sodium silver lithium antimonide (NaAgLiSb) (P6₃mc, no. 186) (-1% (0001) biaxial strain) was studied in DFT (r2SCAN), where its volume equals 21.6 A^3/atom.
Within DFT (r2SCAN), BaTiP₂O₈ (P3̄m1, no. 164) is found to have a volume of 14.1 A^3/atom.
Within PET-OMat-S (machine-learned potential), NaAlSiSe4 (I-4) is found to have a volume of 27.4 A^3/atom.
CsVBr6 (C2/m) was studied in DFT (PBEsol), where its volume equals 33.6 A^3/atom.
barium strontium niobium oxide (Ba₂SrNb₂O₈) (R3̄m, no. 166) was studied in DFT (r2SCAN), where its volume equals 17.0 A^3/atom.
HfWS₂Te₂ (P6̄m2, no. 187) was studied in r2SCAN+rVV10, where its volume equals 23.8 A^3/atom.
Within r2SCAN+D3(BJ), titanium telluride (Ti₃Te₂) (I4/mmm, no. 139) is found to have a volume of 21.5 A^3/atom.
ordered Cs₀.₅Na₀.₅TaO₃ (Fm3̄m, no. 225) was studied in DFT (r2SCAN), where its volume equals 13.2 A^3/atom.
Within LDA+SOC, Pt3Al (I4/mcm) is found to have a volume of 14.3 A^3/atom.
Within hybrid DFT (HSE06), La₃PS₂ (Immm, no. 71) is found to have a volume of 26.0 A^3/atom.
strontium thallium indium chloride (Sr₂TlInCl₆) (R3, no. 146) was studied in MACE-MPA-0 (machine-learned potential), where its volume equals 35.2 A^3/atom.
Within DFT (LDA), sodium azide (I4/mcm, no. 140) is found to have a volume of 11.5 A^3/atom.